DFT results

LDA run on (001) monoclinic Pd3Ni surface (#15), film thickness 4.4 Å finished: calculated band gap = 0.00 eV
MACE-MPA-0 (machine-learned potential) run on orthorhombic Ti2WMoSi4 (#25), zirconium dopant on a titanium site (next to 6 Si, 2 Ti and 4 W), 1 out of 8 (remark: doubtful: it relaxed to a cell whose proportions differ from the given one's by over 8%) finished: substitution energy = 0.04 eV
PET-OMat-S (machine-learned potential) run on antifluorite Rh2As, phosphorus dopant on an arsenic site, 1 out of 8 finished: substitution energy = -0.87 eV
PBEsol run on rhombohedral LuTlPI (#160), nanosheet, thickness 1 layer (remark: doubtful) finished: electron affinity = 3.24 eV
optB88-vdW run on Nb2AsP (Imm2), (010) surface, 5.1 Å film finished: density of states within about 0.2 eV of the Fermi level = 0.964 states/eV per atom
r2SCAN run on tetragonal GeSi2C2Sn (#119) finished: formation energy = 0.42 eV/atom
r2SCAN run on triclinic InGa2AlSb4 (#1), neutral aluminum-on-gallium antisite defect (site 1 of 2), 32-atom supercell, referenced to the pure elements finished: formation energy = -0.07 eV
PBE+D3(BJ) run on rhombohedral Hg3B2O6 (#167), nanosheet, thickness 1 layer finished: electron effective mass = 0.85 m_e
PBE+D3(BJ) run on ZrNBr (Pmmn), sheet, 2 layers finished: electron affinity = 4.56 eV
PBEsol run on monoclinic Ge2SiN4 (#6), oxygen dopant on a nitrogen site (site 4 of 8), 1 out of 16 finished: lattice constant a = 7.905 Å, lattice constant b = 3.058 Å, lattice constant c = 7.937 Å, mean distance from the doped site to its 3 nearest neighbours = 1.855 Å, change in volume per atom = 1.560 %
WC run on (100) tetragonal ZrCuInBi surface (#129), film thickness 6.3 Å finished: density of states within about 0.2 eV of the Fermi level = 0.618 states/eV per atom
PBE0@PBE run on SnGeS2Se2 (Pm), sheet, 3 layers finished: calculated band gap = 1.36 eV